Calculated properties

transition-state theory on r2SCAN+rVV10 gives one He atom on free-standing pristine monolayer InSe (remark: not checked against measurements; rough, by a factor of ten or more; no tunnelling) a log10 k (through-sheet barrier-crossing rate k in s⁻¹ per opening, from gas at 1 bar, 25 °C) of -16.4, a base-10 logarithm of the per-pore translocation prefactor in s⁻¹ from the gas phase at 1 bar and 25 °C of 6.1, a log10 k (through-sheet barrier-crossing rate k in s⁻¹ per opening, from gas at 1 bar, 400 °C) of -3.5 and a base-10 logarithm of the per-pore translocation prefactor in s⁻¹ from the gas phase at 1 bar and 400 °C of 6.5. transition-state theory on r2SCAN+rVV10 predicts that one Ar atom on free-standing monolayer h-BN with a four-atom hole (one N and its three neighbours) whose 6 rim atoms each carry one H (remark: not checked against measurements; rough, by a factor of ten or more; no tunnelling) has a log10 k (through-sheet barrier-crossing rate k in s⁻¹ per opening, from gas at 1 bar, 25 °C) of -22.8, a base-10 logarithm of the per-pore translocation prefactor in s⁻¹ from the gas phase at 1 bar and 25 °C of 5.6, a log10 k (through-sheet barrier-crossing rate k in s⁻¹ per opening, from gas at 1 bar, 400 °C) of -6.7 and a base-10 logarithm of the per-pore translocation prefactor in s⁻¹ from the gas phase at 1 bar and 400 °C of 5.8. transition-state theory on RPBE-D3(0) on r2SCAN+rVV10 geometries gives a single NH3 molecule on freestanding graphene with a pore formed by removing one six-carbon ring and capping each of the 6 edge atoms with one H (remark: not checked against measurements; rough, by a factor of ten or more; no tunnelling) a log10 k (through-sheet barrier-crossing rate k in s⁻¹ per opening, from gas at 1 bar, 25 °C) of -24.5 and a log10 k (through-sheet barrier-crossing rate k in s⁻¹ per opening, from gas at 1 bar, 400 °C) of -8.3. transition-state theory on HSE06-D3(BJ) on r2SCAN+rVV10 geometries gives a single O atom on freestanding pristine 1L h-BN (remark: not checked against measurements; bonds of the sheet break open; the atom probably desorbs more easily than it passes; rough, by a factor of ten or more; no tunnelling) a log10 of the rate constant in s⁻¹ for crossing the barrier through the sheet from the landing site at 25 °C of -50.2 and a log10 of the rate constant in s⁻¹ for crossing the barrier through the sheet from the landing site at 400 °C of -15.0. transition-state theory on rev-vdW-DF2 on r2SCAN+rVV10 geometries gives one selenium atom on defect-free free-standing hexagonal bilayer SiO2 (remark: not checked against measurements; the atom probably desorbs more easily than it passes; rough, by a factor of ten or more; no tunnelling) a log10 of the rate constant in s⁻¹ for crossing the barrier through the sheet from the landing site at 25 °C of -4.9 and a log10 of the rate constant in s⁻¹ for crossing the barrier through the sheet from the landing site at 400 °C of 4.1. transition-state theory on rev-vdW-DF2 on r2SCAN+rVV10 geometries predicts that CO/h-BN (single molecule, free-standing monolayer, vacancy of one N and its three neighbours, 6 rim atoms replaced by O) (remark: not checked against measurements; rough, by a factor of ten or more; no tunnelling) has a log10 k (through-sheet barrier-crossing rate k in s⁻¹ per opening, from gas at 1 bar, 25 °C) of -9.0 and a log10 k (through-sheet barrier-crossing rate k in s⁻¹ per opening, from gas at 1 bar, 400 °C) of -1.3. transition-state theory on rev-vdW-DF2 on r2SCAN+rVV10 geometries predicts that one He atom on free-standing pristine monolayer 1T-PtSe2 (remark: not checked against measurements; bonds of the sheet break open; rough, by a factor of ten or more; no tunnelling) has a log10 k (through-sheet barrier-crossing rate k in s⁻¹ per opening, from gas at 1 bar, 25 °C) of -62.4 and a log10 k (through-sheet barrier-crossing rate k in s⁻¹ per opening, from gas at 1 bar, 400 °C) of -23.9. transition-state theory on RPBE-D3(0) on r2SCAN+rVV10 geometries predicts that one Xe atom on free-standing monolayer h-BN with a triangular nine-atom hole (six B and three N) whose 9 rim atoms each carry one H (remark: not checked against measurements; rough, by a factor of ten or more; no tunnelling) has a log10 k (through-sheet barrier-crossing rate k in s⁻¹ per opening, from gas at 1 bar, 25 °C) of 0.1 and a log10 k (through-sheet barrier-crossing rate k in s⁻¹ per opening, from gas at 1 bar, 400 °C) of 3.4. transition-state theory on RPBE-D3(0) on r2SCAN+rVV10 geometries gives one Ar atom on free-standing monolayer 1H-MoS2 with one Mo vacancy (remark: not checked against measurements; a lower site may be missing; rough, by a factor of ten or more; no tunnelling) a log10 k (through-sheet barrier-crossing rate k in s⁻¹ per opening, from gas at 1 bar, 25 °C) of -69.9 and a log10 k (through-sheet barrier-crossing rate k in s⁻¹ per opening, from gas at 1 bar, 400 °C) of -27.6. transition-state theory on rev-vdW-DF2 on r2SCAN+rVV10 geometries gives one Ne atom on free-standing monolayer 1H-MoS2 with one Mo vacancy (remark: not checked against measurements; rough, by a factor of ten or more; no tunnelling) a log10 k (through-sheet barrier-crossing rate k in s⁻¹ per opening, from gas at 1 bar, 25 °C) of -34.6 and a log10 k (through-sheet barrier-crossing rate k in s⁻¹ per opening, from gas at 1 bar, 400 °C) of -11.9. transition-state theory on HSE06-D3(BJ) on r2SCAN+rVV10 geometries predicts that Cl/V_C-graphene (one Cl atom, single vacancy, free-standing sheet) (remark: not checked against measurements; the atom probably desorbs more easily than it passes; rough, by a factor of ten or more; no tunnelling) has a log10 of the rate constant in s⁻¹ for crossing the barrier through the sheet from the landing site at 25 °C of -54.3 and a log10 of the rate constant in s⁻¹ for crossing the barrier through the sheet from the landing site at 400 °C of -17.3. transition-state theory on r2SCAN+rVV10 predicts that one Se atom on free-standing monolayer h-BN with a divacancy (remark: not checked against measurements; bonds of the sheet break open; only between two bound sites, not for getting free; leaving the opening costs more; rough, by a factor of ten or more; no tunnelling) has a log10 of the rate constant in s⁻¹ for crossing the barrier through the sheet from the landing site at 25 °C of 6.1, a log10 of the prefactor for crossing the barrier through the sheet in s⁻¹ (from where it lands, 25 °C) of 12.5, a log10 of the rate constant in s⁻¹ for crossing the barrier through the sheet from the landing site at 400 °C of 9.7 and a log10 of the prefactor for crossing the barrier through the sheet in s⁻¹ (from where it lands, 400 °C) of 12.5. transition-state theory on HSE06-D3(BJ) on r2SCAN+rVV10 geometries gives atomic helium (one atom) on a freestanding monolayer h-BN nanosheet with a single B-site vacancy (remark: not checked against measurements; rough, by a factor of ten or more; no tunnelling) a log10 k (through-sheet barrier-crossing rate k in s⁻¹ per opening, from gas at 1 bar, 25 °C) of -24.1 and a log10 k (through-sheet barrier-crossing rate k in s⁻¹ per opening, from gas at 1 bar, 400 °C) of -6.9. transition-state theory on RPBE-D3(0) on r2SCAN+rVV10 geometries predicts that a single Ne atom interacting with a perfect free-standing monolayer of 1H-WS2 (remark: not checked against measurements; rough, by a factor of ten or more; no tunnelling) has a log10 k (through-sheet barrier-crossing rate k in s⁻¹ per opening, from gas at 1 bar, 25 °C) of -153.8 and a log10 k (through-sheet barrier-crossing rate k in s⁻¹ per opening, from gas at 1 bar, 400 °C) of -64.8. transition-state theory on RPBE-D3(0) on r2SCAN+rVV10 geometries predicts that one He atom on free-standing monolayer 1H-MoS2 with two neighbouring S vacancies in the upper face (remark: not checked against measurements; rough, by a factor of ten or more; no tunnelling) has a log10 k (through-sheet barrier-crossing rate k in s⁻¹ per opening, from gas at 1 bar, 25 °C) of -82.8 and a log10 k (through-sheet barrier-crossing rate k in s⁻¹ per opening, from gas at 1 bar, 400 °C) of -33.0. transition-state theory on HSE06-D3(BJ) on r2SCAN+rVV10 geometries predicts that one He atom on free-standing monolayer 1H-WS2 with one S vacancy in the upper face (remark: not checked against measurements; rough, by a factor of ten or more; no tunnelling) has a log10 k (through-sheet barrier-crossing rate k in s⁻¹ per opening, from gas at 1 bar, 25 °C) of -92.8 and a log10 k (through-sheet barrier-crossing rate k in s⁻¹ per opening, from gas at 1 bar, 400 °C) of -37.4. transition-state theory on RPBE-D3(0) on r2SCAN+rVV10 geometries predicts that one helium atom on defect-free free-standing hexagonal bilayer SiO2 (remark: not checked against measurements; rough, by a factor of ten or more; no tunnelling) has a log10 k (through-sheet barrier-crossing rate k in s⁻¹ per opening, from gas at 1 bar, 25 °C) of 5.1 and a log10 k (through-sheet barrier-crossing rate k in s⁻¹ per opening, from gas at 1 bar, 400 °C) of 6.4. transition-state theory on rev-vdW-DF2 on r2SCAN+rVV10 geometries gives atomic bromine (one atom) on a freestanding monolayer h-BN nanosheet with a single B-site vacancy (remark: not checked against measurements; the atom probably desorbs more easily than it passes; rough, by a factor of ten or more; no tunnelling) a log10 of the rate constant in s⁻¹ for crossing the barrier through the sheet from the landing site at 25 °C of -21.9 and a log10 of the rate constant in s⁻¹ for crossing the barrier through the sheet from the landing site at 400 °C of -3.0. transition-state theory on RPBE-D3(0) on r2SCAN+rVV10 geometries predicts that one Ne atom on free-standing graphene with a six-atom hole (one ring) (remark: not checked against measurements; rough, by a factor of ten or more; no tunnelling) has a log10 k (through-sheet barrier-crossing rate k in s⁻¹ per opening, from gas at 1 bar, 25 °C) of 3.9 and a log10 k (through-sheet barrier-crossing rate k in s⁻¹ per opening, from gas at 1 bar, 400 °C) of 5.7. transition-state theory on rev-vdW-DF2 on r2SCAN+rVV10 geometries gives one He atom on free-standing monolayer 1T-HfS2 with one S vacancy in the upper face (remark: not checked against measurements; rough, by a factor of ten or more; no tunnelling) a log10 k (through-sheet barrier-crossing rate k in s⁻¹ per opening, from gas at 1 bar, 25 °C) of -31.7 and a log10 k (through-sheet barrier-crossing rate k in s⁻¹ per opening, from gas at 1 bar, 400 °C) of -10.3. transition-state theory on rev-vdW-DF2 on r2SCAN+rVV10 geometries predicts that one F atom on free-standing monolayer h-BN with a four-atom hole (one N and its three neighbours) whose 6 rim atoms are replaced by O (remark: not checked against measurements; rough, by a factor of ten or more; no tunnelling) has a log10 of the rate constant in s⁻¹ for crossing the barrier through the sheet from the landing site at 25 °C of -19.8 and a log10 of the rate constant in s⁻¹ for crossing the barrier through the sheet from the landing site at 400 °C of -1.2. transition-state theory on RPBE-D3(0) on r2SCAN+rVV10 geometries predicts that one Kr atom on free-standing monolayer h-BN with a four-atom hole (one N and its three neighbours) whose 6 rim atoms are replaced by O (remark: not checked against measurements; rough, by a factor of ten or more; no tunnelling) has a log10 k (through-sheet barrier-crossing rate k in s⁻¹ per opening, from gas at 1 bar, 25 °C) of -33.5 and a log10 k (through-sheet barrier-crossing rate k in s⁻¹ per opening, from gas at 1 bar, 400 °C) of -11.6. transition-state theory on HSE06-D3(BJ) on r2SCAN+rVV10 geometries predicts that one Ar atom on free-standing graphene with a six-atom hole (one ring) whose 6 rim atoms each carry one H (remark: not checked against measurements; rough, by a factor of ten or more; no tunnelling) has a log10 k (through-sheet barrier-crossing rate k in s⁻¹ per opening, from gas at 1 bar, 25 °C) of -33.3 and a log10 k (through-sheet barrier-crossing rate k in s⁻¹ per opening, from gas at 1 bar, 400 °C) of -11.4. transition-state theory on rev-vdW-DF2 on r2SCAN+rVV10 geometries predicts that one Se atom interacting with a free-standing 1H-WS2 monolayer containing one V_S on its top face (remark: not checked against measurements; bonds of the sheet break open; the guest pulls one of the sheet's atoms from its place; the atom probably desorbs more easily than it passes; rough, by a factor of ten or more; no tunnelling) has a log10 of the rate of crossing the barrier through the sheet in s⁻¹ (from where it lands from above, 25 °C) of -125.0 and a log10 of the rate of crossing the barrier through the sheet in s⁻¹ (from where it lands from above, 400 °C) of -48.4.